Simulation summary

r²SCAN+rVV10 run on Si(100) (2×1) surface with two H per dimer, one on each dimer atom, reaction Si-H* + HfCp(NMe2)3 → Si-Hf(C5H5)(NMe2)2* + HNMe2 (ligand exchange on a hydrogen-ended surface), surface supercell of 1.18 nm² finished: zero-point correction to the activation barrier (from the adsorbed state) = -0.03 eV, zero-point correction to the transition-state energy (relative to the separated reactants) = -0.02 eV, zero-point correction to the adsorption energy before reaction = 0.01 eV, zero-point correction to the reaction energy (from the separated reactants to the separated products) = 0.11 eV
r²SCAN+rVV10 run on hexagonal wurtzite ZnO(0001) surface hydroxylated with 5.6 bridge-bonded OH per nm², reaction O-H* + O-GaEt2* → (O)2GaEt* + C2H6 (later ligand exchange; following O-H* + GaEt3 → O-GaEt2* + C2H6; the grafted Ga is bonded to one O and one OH of the surface), surface supercell of 1.08 nm² (remark: the polar slab has an unscreened field) finished: zero-point correction to the activation barrier = -0.11 eV
r²SCAN+rVV10 run on clean Si(001)-2×1 at an in-plane strain of −1.5%, reaction N (adatom) + Si (top layer) → N (top layer) + Si (adatom) (an adatom's exchange into the top layer), surface supercell of 2.29 nm² finished: zero-point correction to the activation barrier = -0.05 eV, zero-point correction to the reaction energy = -0.03 eV
r²SCAN+rVV10 run on hydroxylated α-cristobalite SiO2(101) (4.9 OH/nm², single silanols), etch step (*O)2GeF2 + HCl(g) → (*O)GeClF2 + *OH (HCl breaking the Ge-O back bond; once the site has reacted with 1 HF; Ge in place of the reacting Si atom), in-plane cell area of 1.63 nm² finished: zero-point correction to the activation barrier (from the adsorbed state) = -0.04 eV, zero-point correction to the transition-state energy (relative to the separated reactants) = 0.01 eV, zero-point correction to the adsorption energy before reaction = 0.05 eV, zero-point correction to the reaction energy (from the separated reactants to the product) = 0.12 eV
r²SCAN+rVV10 run on GaAs(110), with one OH on each top Ga and one H on each top As, etch step *Ga + *OH + HF(g) + HF(g) → *Ga-F + HF(g) + H2O(g) (HF turning OH into H2O, with a second HF as the proton's relay), cell area 1.35 nm² (remark: the surface is metastable, as it has a lower form) finished: zero-point correction to the activation barrier (from the adsorbed state) = -0.01 eV, zero-point correction to the transition-state energy (relative to the separated reactants) = 0.14 eV, zero-point correction to the co-adsorption energy of both molecules before reaction = 0.15 eV, zero-point correction to the reaction energy (from the separated reactants to the separated products) = 0.02 eV
r²SCAN+rVV10 run on hydroxyl-covered α-Al2O3(0001) surface bearing 15.3 bridging OH groups nm⁻², reaction O-H* + O-AlMe(OiPr)* → (O)2Al(OiPr)* + CH4 (later ligand exchange; following O-H* + AlMe2(OiPr) → O-AlMe(OiPr)* + CH4; the grafted Al is bonded to one O and one OH of the surface), surface supercell of 1.37 nm² finished: zero-point correction to the activation barrier = -0.13 eV, zero-point correction to the reaction energy (to the separated products) = -0.06 eV
r²SCAN+rVV10 run on AlOF in amorphous form, ligand transfer F* + HCl → Cl* + HF, which hands Cl to a top Al atom (originally bonded to 4 F and 2 O), cell area 1.39 nm² (remark: one site of one small amorphous model; the saddle may be that of another motion; the starting site has a lower form) finished: zero-point correction to the activation barrier (from the adsorbed state) = 0.02 eV, zero-point correction to the transition-state energy (relative to the separated reactants) = 0.10 eV
r²SCAN+rVV10 run on hydroxylated rutile SnO2(110) at terminal and bridging OH coverages of 4.7 and 4.7 per nm², reaction O-H* + InCl3 → O-InCl2* + HCl (first ligand exchange), surface supercell of 1.29 nm² (remark: other bonds change too; sensitive to the slab's thickness) finished: zero-point correction to the activation barrier (from the adsorbed state) = -0.11 eV, zero-point correction to the transition-state energy (relative to the separated reactants) = -0.10 eV, zero-point correction to the reaction energy (from the separated reactants to the separated products) = -0.11 eV
r²SCAN+rVV10 run on GaN(0001)-2×2, N adatom structure, H-covered, reaction H* + H* → H2(g) (recombinative desorption) at an adatom and the nearest rest atom (N-H and Ga-H), surface supercell of 1.05 nm² finished: zero-point correction to the activation barrier = -0.16 eV, zero-point correction to the reaction energy (to the separated products) = -0.22 eV
r²SCAN+rVV10 run on bare anatase TiO2(101), etch step *TiF2 + HF(g) → *TiF2-F + H (on 1 O) (HF splitting its H-F bond; once the site has reacted with 2 HF), 1.16 nm² cell finished: zero-point correction to the activation barrier (from the adsorbed state) = -0.03 eV, zero-point correction to the transition-state energy (relative to the separated reactants) = 0.04 eV, zero-point correction to the adsorption energy before reaction = 0.08 eV, zero-point correction to the reaction energy (from the separated reactants to the product) = 0.07 eV
r²SCAN+rVV10 run on W(110) with 3.5 F/nm² on the terrace, etch step *WF4 + *F → WF5(g) (the W is an adatom, and takes F from the terrace), cell area 1.13 nm² (remark: the reference surface isn't in its lowest form; the surface rearranged as it relaxed) finished: zero-point correction to the activation barrier = 0.02 eV
r²SCAN+rVV10 run on adsorbate-free Si(001)-(2×1), reaction GeH4(g) → GeH3* + H* (dissociative adsorption; GeH3 goes to the Ge atom and H to the Si atom) at the two atoms of one dimer (bare Si and bare Ge), surface supercell of 2.36 nm² finished: zero-point correction to the activation barrier (from the adsorbed state) = -0.04 eV, zero-point correction to the transition-state energy (relative to the separated reactants) = 0.00 eV, zero-point correction to the adsorption energy before reaction = 0.03 eV, zero-point correction to the reaction energy (from the separated reactants to the product) = 0.05 eV
r²SCAN+rVV10 run on AlN(10-10), with one NH2 on each top Al and one H on each top N, reaction N-AlMe2* + N2H4 → N-AlMe(NHNH2)* + CH4 (co-reactant's ligand exchange; following N-H* + AlMe3 → N-AlMe2* + CH4; the grafted Al is bonded to one N and one NH2 of the surface), 0.93 nm² cell (remark: the saddle covers only part of the step) finished: zero-point correction to the activation barrier (from the adsorbed state) = -0.13 eV, zero-point correction to the transition-state energy (relative to the separated reactants) = -0.09 eV
r²SCAN+rVV10 run on aminated m-HfO2(001) with 3.8 bridging NH2 and 3.8 bridging OH per nm², etch step *Hf + *OH + HF(g) + H2O(g) → *Hf-F + H2O(g) + H2O(g) (HF turning OH into H2O, with H2O as the proton's relay), cell area 1.06 nm² (remark: the surface is metastable, as it has a lower form) finished: zero-point correction to the activation barrier (from the adsorbed state) = -0.10 eV, zero-point correction to the transition-state energy (relative to the separated reactants) = 0.08 eV, zero-point correction to the co-adsorption energy of both molecules before reaction = 0.18 eV
r²SCAN+rVV10 run on bare Mo(110), etch step CHF3(g) → CHF2 (on 3 Mo) + F (on 3 Mo) (CHF3 breaking its C-F bond), 1.12 nm² cell finished: zero-point correction to the activation barrier (from the adsorbed state) = -0.10 eV, zero-point correction to the transition-state energy (relative to the separated reactants) = -0.09 eV, zero-point correction to the adsorption energy before reaction = 0.01 eV, zero-point correction to the reaction energy (from the separated reactants to the product) = -0.10 eV
r²SCAN+rVV10 run on Ru(0001) with 8.9 O/nm² on the terrace, etch step *RuO + *O → RuO2(g) (the Ru is an adatom, and takes O from the terrace), cell area 1.01 nm² finished: zero-point correction to the activation barrier = -0.03 eV
r²SCAN+rVV10 run on clean Ge(001)-2×1, reaction AsH3(g) → AsH2* + H* (dissociative adsorption; AsH2 goes to the Ge atom and H to the Sn atom) at neighbouring atoms of two dimers in one row (bare Ge and bare Sn), 2.56 nm² cell (remark: the adsorbed state is at another site) finished: zero-point correction to the activation barrier (from the adsorbed state) = -0.10 eV, zero-point correction to the adsorption energy before reaction = 0.06 eV
r²SCAN+rVV10 run on amorphous Si3N4 with 4.3 NH2 and 4.3 NH per nm², reaction N-H* + SiMe3(NMe2) → N-SiMe3* + HNMe2 (first ligand exchange), 1.16 nm² cell (remark: one patch of a glass that a learned potential made) finished: zero-point correction to the activation barrier (from the adsorbed state) = -0.06 eV, zero-point correction to the transition-state energy (relative to the separated reactants) = -0.05 eV, zero-point correction to the adsorption energy before reaction = 0.01 eV
r²SCAN+rVV10 run on 4H-polytype SiC, (0001) surface with bilayer steps, remaining dangling bonds terminated by H, reaction Cl* + H* → HCl(g) (recombinative desorption) at an atom of a step's edge and a top atom bonded to it (C-Cl and Si-H), surface supercell of 2.62 nm² (remark: other bonds change too; the saddle covers only part of the step; the surface rearranged as it relaxed) finished: zero-point correction to the activation barrier = -0.12 eV
r²SCAN+rVV10 run on hydroxylated bixbyite In2O3(111), with 3.4 bridging OH per nm², reaction O-H* + ZnMe2 → O-ZnMe* + CH4 (first ligand exchange), 1.78 nm² cell finished: zero-point correction to the activation barrier (from an intermediate) = -0.14 eV, zero-point correction to the transition-state energy (relative to the separated reactants) = -0.07 eV, zero-point correction to the adsorption energy before reaction = 0.03 eV, zero-point correction to the reaction energy (from the separated reactants to the separated products) = 0.03 eV
r²SCAN+rVV10 run on hydroxylated ZrO2 (monoclinic) (-111), 4.5 bridging OH/nm^2, reaction OH* + CF3COOH → O2CCF3* + H2O (surface group's replacement), surface supercell of 1.33 nm² (remark: the saddle covers only a later part of the step) finished: zero-point correction to the activation barrier (from the start of the path) = 0.00 eV, zero-point correction to the transition-state energy (relative to the separated reactants) = 0.01 eV
r²SCAN+rVV10 run on unpassivated clean InAs(110) surface, reaction Te (adatom) + As (top layer) → Te (top layer) + As (adatom) (an adatom's exchange into the top layer), surface supercell of 1.57 nm² finished: zero-point correction to the activation barrier = -0.01 eV, zero-point correction to the reaction energy = 0.00 eV
r²SCAN+rVV10 run on Ge(110)-H surface, reaction SnCl4(g) + H* → SnCl3* + HCl(g) (exchange with a surface group; the two bonds swap partners) at a surface Ge atom, surface supercell of 1.36 nm² finished: zero-point correction to the activation barrier (from the adsorbed state) = -0.11 eV, zero-point correction to the transition-state energy (relative to the separated reactants) = -0.10 eV, zero-point correction to the adsorption energy before reaction = 0.01 eV, zero-point correction to the reaction energy (from the separated reactants to the separated products) = -0.03 eV
r²SCAN+rVV10 run on Ir(111) clean surface, reaction Cl* + AlMe2* → AlMe2Cl (ligand's removal by a reducing agent's fragment; following AlMe2Cl → AlMe2* + Cl*; the grafted Al is bonded to three Ir of the surface), surface supercell of 1.02 nm² finished: zero-point correction to the activation barrier = -0.01 eV, zero-point correction to the reaction energy (to the separated products) = -0.05 eV
r²SCAN+rVV10 run on SrTiO3(001) (tetragonal phase, TiO2 termination, no adsorbates), etch step CH3F(g) → CH3 (on 1 O) + F (on 1 Ti) (CH3F breaking its C-F bond), cell area 1.21 nm² finished: zero-point correction to the activation barrier (from the adsorbed state) = -0.07 eV, zero-point correction to the transition-state energy (relative to the separated reactants) = -0.02 eV, zero-point correction to the adsorption energy before reaction = 0.06 eV, zero-point correction to the reaction energy (from the separated reactants to the product) = 0.07 eV
r²SCAN+rVV10 run on clean Si(001)-(2×1) with a single subsurface Sb dopant atom just under the site, reaction PH3(g) → PH2* + H* (dissociative adsorption) at the two atoms of one dimer (bare Si and bare Si), surface supercell of 2.36 nm² finished: zero-point correction to the activation barrier (from the adsorbed state) = -0.10 eV, zero-point correction to the transition-state energy (relative to the separated reactants) = 0.00 eV, zero-point correction to the adsorption energy before reaction = 0.10 eV, zero-point correction to the reaction energy (from the separated reactants to the product) = 0.06 eV
r²SCAN+rVV10 run on otherwise clean Si(001)-2×1 with one As atom as the first atom's dimer partner, reaction H* + H* → H2(g) (recombinative desorption) at neighbouring atoms of two dimers in one row (Si-H and Si-H), surface supercell of 2.36 nm² (remark: a bare dimer is flat rather than buckled in some state) finished: zero-point correction to the activation barrier = -0.10 eV, zero-point correction to the reaction energy (to the separated products) = -0.16 eV